* Hg2Mo2O7 (P-1): an independent-particle absorption spectrum (r2SCAN, shifted to HSE06's gap) computed height of the onset of absorption above the band gap 0.23 eV, birefringence at 589 nm 0.527, refractive index at 589 nm 2.53
* orthorhombic Cu2PtO3 (copper platinum oxide) (No. 66): r2SCAN+U formation energy -0.8 eV per atom
* LaDyZn2Ga2 (P3m1): DFT (PBEsol) bulk modulus 77 GPa
* monoclinic TlCu2VTe4 (thallium copper vanadium telluride) (No. 9): r2SCAN+rVV10 formation energy -0.3 eV per atom
* CuAlTe2 (P-4m2): r2SCAN+rVV10 magnetic moment 0.0 μB per atom
* orthorhombic CaPdO3 (calcium palladium oxide) (No. 63), temperature: 300: DFT (r2SCAN) lattice thermal conductivity in its best direction at 300 K by the Boltzmann equation in r2SCAN 39.82 W/(m K), mean lattice thermal conductivity with one isotope of each element at 300 K by the Boltzmann equation in r2SCAN 25.37 W/(m K), share of the heat-carrying phonons' scattering that is by four-phonon collisions at 300 K by the Boltzmann equation in r2SCAN 4.6 %, free path beyond which half of the heat is carried at 300 K by the Boltzmann equation in r2SCAN 39.2 nm, lattice thermal conductivity along a at 300 K by the Boltzmann equation in r2SCAN 39.82 W/(m K), lattice thermal conductivity along b at 300 K by the Boltzmann equation in r2SCAN 12.75 W/(m K)
* monoclinic AgTe7 (silver telluride) (No. 5), (2 0 -1) face: r2SCAN+rVV10 ionization energy 4.5 eV
* monoclinic MnTiSiO5 (No. 15), (1 1 1) face: r2SCAN+U surface energy 1.0 J/m²
* calcite calcium carbonate, (10-14) face: DFT (r2SCAN) surface energy 0.5 J/m²; vs experiment: surface energy = 0.23 J/m² (calcite, single crystal, (10-14) face, cleavage)
* orthorhombic Ba9Pb16Zr6Ti2O25Se2S14 (No. 42): DFT (r2SCAN) magnetic moment 0.0 μB per atom
* cubic CsAuSi2Br6 (No. 205): DFT (r2SCAN) density 4.20 g/cm³, energy above competing phases 18 meV/atom, cohesive energy 3.11 eV/atom
* hexagonal intermetallic Fe2Ga (No. 180): DFT (r2SCAN) shear modulus 50 GPa, Young's modulus 136 GPa
* tetragonal Al2BiP (aluminum bismuth phosphide) (No. 122): HSE06+D3 volume 24 Å³ per atom
* tetragonal SiB4O8 (No. 121): DFT (r2SCAN) magnetic moment 0.0 μB per atom
* AuS (Imma): DFT (r2SCAN) formation energy -0.1 eV per atom
* orthorhombic MoTcAlB2 (molybdenum technetium aluminum boride) (No. 63): DFT (r2SCAN) bulk modulus 263 GPa
* tetragonal BePdSe2 (beryllium palladium selenide) (No. 131), (0 0 1) face: DFT (r2SCAN) (remark: may be polar) surface energy 1.5 J/m²
* orthorhombic InWO4 (indium tungsten oxide) (No. 65): r2SCAN+U lowest optical vibration at Γ 92 cm⁻¹
* tetragonal ZrSi2 (zirconium disilicide) (No. 137): phonons alone in PBEsol, at 300 K mean free path of electrons at 300 K 13.2 nm
* ScSi (Pnma), (010) surface: DFT (r2SCAN) surface energy 1.4 J/m²
* monoclinic Na2LiAgAu2Se3 (No. 12): r2SCANh (remark: without LO-TO splitting) highest zone-center phonon 290 cm⁻¹
* tetragonal intermetallic RuOsGa2Al2 (No. 99): DFT (r2SCAN) volume 14 Å³ per atom
* tetragonal AgCuAl2Se4 (silver copper aluminum selenide) (No. 121): DFT (r2SCAN) lattice thermal conductivity in its best direction at 300 K by the Boltzmann equation in r2SCAN 2.57 W/(m K), mean lattice thermal conductivity with one isotope of each element at 300 K by the Boltzmann equation in r2SCAN 2.28 W/(m K), share of the heat-carrying phonons' scattering that is by four-phonon collisions at 300 K by the Boltzmann equation in r2SCAN 23.0 %, free path beyond which half of the heat is carried at 300 K by the Boltzmann equation in r2SCAN 23.7 nm, lattice thermal conductivity along a at 300 K by the Boltzmann equation in r2SCAN 2.57 W/(m K), lattice thermal conductivity along b at 300 K by the Boltzmann equation in r2SCAN 2.57 W/(m K)
* tetragonal Pa2SnN2 (protactinium tin nitride) (No. 139): HSE06, intrinsic part, bands filled at 300 K spin Hall conductivity in HSE06 -187 ħ/e S/cm, spin Hall conductivity in HSE06 with the spin along its own flow 257 ħ/e S/cm